Simulation summary

Formula; Case; Theory; Remark; Infrared band strength per cell, summed over the two in-plane axes [km/mol]
(0001) face of beta-Si3N4 carrying 6.0 NH2 sites and 6.0 NH sites per nm²; band of the symmetric N-H stretch of NH2 bonded to Si (one mode per cell) at the reacting site after the step N-H* + MoF6 → N-MoF5* + HF, simulation cell of 1.5 nm²; DFT (PBEsol); "not checked against measurements; the product may have lower forms; rough, from few k-points"; 140